Computed values

crystal, system, functional, remark, result
bare molybdenum(110), "reaction SiH3(NiPr2) → SiH2(NiPr2)* + H* (SiH3(NiPr2) = (diisopropylamino)silane) at a full inhibitor layer of aniline (bound by aniline → C6H6N* + ½ H2; 2.6 per nm²), at a gas pressure of 10 Pa, in a 1.54 nm² simulation cell", transition-state theory on optB88-vdW//r2SCAN+rVV10, "not checked against measurements; a product has no bond to the surface, and might desorb; other bonds change too; with estimated vibrations", log10 of the reverse rate constant in s⁻¹ (250 °C) -6.7
bare tungsten(110), "reaction SiMe2Cl2 → SiC2H6* + Cl* + Cl* (in which further bonds part too; SiMe2Cl2 = dichlorodimethylsilane), at a gas pressure of 10 Pa, in a 1.13 nm² simulation cell", transition-state theory on r2SCAN+rVV10, this method missed its lab check on sticking probabilities; other bonds change too, log10 of the reverse rate constant in s⁻¹ (250 °C) -17.4
amorphous Si3N4 with 4.3 F and 4.3 NH per nm², "reaction N-H* + HfCp(NMe2)3 → N-Hf(C5H5)(NMe2)2* + HNMe2 (HfCp(NMe2)3 = (cyclopentadienyl)tris(dimethylamido)hafnium), 1.16 nm² cell, gas at 10 Pa", transition-state theory on rev-vdW-DF2//r2SCAN+rVV10, this method missed its lab check on sticking probabilities; crowded by its periodic images; its edge-sharing tetrahedra may be unusually reactive; one patch of a glass that a learned potential made; other bonds change too; the slab has a lower form, log10 of the reverse rate constant in s⁻¹ (250 °C) 4.8; log10 of the reaction probability per collision (250 °C) -8.1
bare copper(111), "reaction C3H7Cl2Si* + H2 → C3H8Cl2Si + H* at a full inhibitor layer of trichloro(propyl)silane (bound by Si(nPr)Cl3 → SiC3H7Cl2* + Cl*; 2.0 per nm²), at a gas pressure of 10 Pa, in a 1.48 nm² simulation cell", transition-state theory on rev-vdW-DF2//r2SCAN+rVV10, r2SCAN+rVV10 missed its lab check on layers' densities and losses, log10 of the reverse rate constant in s⁻¹ (250 °C) 8.0; Arrhenius activation energy of desorption of the gaseous product (250 °C) 0.68 eV; log10 of the rate constant of desorption of the gaseous product in s⁻¹ (250 °C) 10.5; log10 of the reaction probability per collision (250 °C) -8.6
"hydroxylated monoclinic ZrO2(-111), with 4.5 bridging OH per nm²", "reaction O-H* + Hf(NMe2)4 → O-Hf(NMe2)3* + HNMe2 (Hf(NMe2)4 = tetrakis(dimethylamido)hafnium), 1.33 nm² cell, gas at 10 Pa", transition-state theory on r2SCAN+rVV10, this method missed its lab check on sticking probabilities, log10 of the reverse rate constant in s⁻¹ (250 °C) 6.7; log10 of the reaction probability per collision (250 °C) 0.0
non-crystalline Al₂O₃ with 7.2 surface OH groups per square nanometer, "reaction O-H* + InMe3 → O-InMe2* + CH4 (InMe3 = trimethylindium), at a gas pressure of 10 Pa, in a 1.11 nm² simulation cell", transition-state theory on ωB97M-V//r2SCAN+rVV10, r2SCAN+rVV10 missed its lab check on sticking probabilities; one patch of a glass that a learned potential made; the slab has a lower form; with estimated vibrations, log10 of the reverse rate constant in s⁻¹ (250 °C) -4.0; log10 of the reaction probability per collision (250 °C) 0.0
bare ruthenium(0001), "reaction RuO4 → RuO3* + O* at a full inhibitor layer of thiophene (bound by thiophene → C4H4S*; 2.5 per nm²), at a gas pressure of 10 Pa, in a 1.57 nm² simulation cell", transition-state theory on r2SCAN+rVV10, not checked against measurements; an unconfirmed saddle; other bonds change too; with estimated vibrations, log10 of the reverse rate constant in s⁻¹ (250 °C) 4.0
wurtzite CoO(0001) with 5.7 bridging OH per nm² (a model of native cobalt oxide), "reaction C5H7O2* + H2O → Hacac + OH* at a full inhibitor layer of acetylacetone (enol) (bound by Hacac + OH* → C5H7O2* + H2O; 2.8 per nm²), at a gas pressure of 10 Pa, in a 1.40 nm² simulation cell", transition-state theory on r2SCAN+rVV10, this method missed its lab check on layers' densities and losses; a higher saddle may lie on the way; a lower path may exist; the saddle may be that of another motion, log10 of the reverse rate constant in s⁻¹ (250 °C) 12.4; log10 of the reaction probability per collision (250 °C) -9.8
non-crystalline Ta₂O₅ with 4.7 surface OH groups per square nanometer, "reaction MoCl5 → MoCl4* + Cl* at a full inhibitor layer of acetylacetone (enol) (bound by Hacac + OH* → C5H7O2* + H2O; 3.1 per nm²), at a gas pressure of 10 Pa, in a 1.27 nm² simulation cell", transition-state theory on optB88-vdW//r2SCAN+rVV10, "not checked against measurements; a product has no bond to the surface, and might desorb; a surface atom is drawn up, over an unknown barrier; from a constrained structure, not a true saddle; one patch of a glass that a learned potential made; other bonds change too; the slab has a lower form; with estimated vibrations", log10 of the reverse rate constant in s⁻¹ (400 °C) -1.0
a-MoO₃ surface (4.1 OH nm⁻²) representing the native oxide of molybdenum, "reaction [C4H9O3P]H* + MoO2Cl2 → [C4H9O3P]MoO2Cl* + HCl at a full inhibitor layer of butylphosphonic acid (bound by BuPO3H2 + OH* → PC4H10O3* + H2O; 3.4 per nm²), at a gas pressure of 10 Pa, in a 1.46 nm² simulation cell", transition-state theory on ωB97M-V//r2SCAN+rVV10, "not checked against measurements; a chelated product may be lower; from a constrained structure, not a true saddle; one patch of a glass that a learned potential made; with estimated vibrations", log10 of the reverse rate constant in s⁻¹ (400 °C) 11.7
"Si(100)-(2×1), with one H on each dimer atom", "reaction Si-H* + MoOF4 → Si-F* + MoHOF3, 1.18 nm² cell, gas at 10 Pa", transition-state theory on optB88-vdW//r2SCAN+rVV10, r2SCAN+rVV10 missed its lab check on sticking probabilities, log10 of the reverse rate constant in s⁻¹ (250 °C) 6.9; log10 of the reaction probability per collision (250 °C) -7.1
bare TiN(100), "reaction Ru(dmbd)(CO)3 → Ru(CO)3* + dmbd* (Ru(dmbd)(CO)3 = tricarbonyl(2,3-dimethylbutadiene)ruthenium) at a full inhibitor layer of trimethoxy(propyl)silane (bound by Si(nPr)(OMe)3 → SiC5H13O2* + CH3O*; 1.7 per nm²), less one molecule per cell,, 1.78 nm² cell, gas at 10 Pa", transition-state theory on optB88-vdW//r2SCAN+rVV10, not checked against measurements; an unconfirmed saddle; its electronic state is in doubt; with estimated vibrations, log10 of the reverse rate constant in s⁻¹ (250 °C) -3.4
non-crystalline HfO₂ with 6.7 surface OH groups per square nanometer, "reaction [C4H9O3P]H* + Hf(NEtMe)4 → [C4H9O3P]Hf(NEtMe)3* + HNEtMe (Hf(NEtMe)4 = tetrakis(ethylmethylamido)hafnium) at a full inhibitor layer of butylphosphonic acid (bound by BuPO3H2 + OH* → PC4H10O3* + H2O; 3.3 per nm²), less one molecule per cell,, at a gas pressure of 10 Pa, in a 1.19 nm² simulation cell", transition-state theory on HSE06-D3(BJ)//r2SCAN+rVV10, not checked against measurements; an unconfirmed saddle; one patch of a glass that a learned potential made; other bonds change too; with estimated vibrations, log10 of the reverse rate constant in s⁻¹ (250 °C) 9.2
"amorphous Si₂N₂O surface terminated with 1.7 NH₂, 3.4 OH and 3.4 NH groups per nm²", "reaction O-H* + HfCl4 → O-HfCl3* + HCl, at a gas pressure of 10 Pa, in a 1.18 nm² simulation cell", transition-state theory on optB88-vdW//r2SCAN+rVV10, r2SCAN+rVV10 missed its lab check on sticking probabilities; its edge-sharing tetrahedra may be unusually reactive; one patch of a glass that a learned potential made; the adsorbed by-product has given its proton to another atom; the saddle may be that of another motion; the slab has a lower form, log10 of the reverse rate constant in s⁻¹ (250 °C) 11.0
non-crystalline SiO₂ with 4.1 surface OH groups per square nanometer, "reaction [C4H9O3P]H* + HfI4 → [C4H9O3P]HfI3* + HI at a full inhibitor layer of butylphosphonic acid (bound by BuPO3H2 + OH* → PC4H10O3* + H2O; 3.4 per nm²), at a gas pressure of 10 Pa, in a 1.45 nm² simulation cell", transition-state theory on optB88-vdW//r2SCAN+rVV10, not checked against measurements; a chelated product may be lower; one patch of a glass that a learned potential made; the slab has a lower form; with estimated vibrations, log10 of the reverse rate constant in s⁻¹ (250 °C) 10.4; Arrhenius activation energy of desorption of the gaseous product (250 °C) 0.68 eV; log10 of the rate constant of desorption of the gaseous product in s⁻¹ (250 °C) 9.6
bare platinum(111), "reaction Mo(PhEt)2 → C16H19Mo* + H* (by C-H scission; Mo(PhEt)2 = bis(ethylbenzene)molybdenum), at a gas pressure of 10 Pa, in a 1.07 nm² simulation cell", transition-state theory on optB88-vdW//r2SCAN+rVV10, r2SCAN+rVV10 missed its lab check on sticking probabilities; crowded by its periodic images; its electronic state is in doubt; with estimated vibrations, log10 of the reverse rate constant in s⁻¹ (250 °C) 3.3
4H-SiC(0001) surface with each outermost Si atom capped by a single H, "reaction Si-H* + Ru(EtCp)2 → Si-Ru(EtCp)* + EtCpH (Ru(EtCp)2 = bis(ethylcyclopentadienyl)ruthenium), at a gas pressure of 10 Pa, in a 0.98 nm² simulation cell", transition-state theory on optB88-vdW//r2SCAN+rVV10, r2SCAN+rVV10 missed its lab check on sticking probabilities; a lower path may exist; on the hexagonally stacked one of this polytype's two terraces; the saddle covers only part of the step; the saddle may be that of another motion, log10 of the reverse rate constant in s⁻¹ (250 °C) 12.4; log10 of the reaction probability per collision (250 °C) -27.9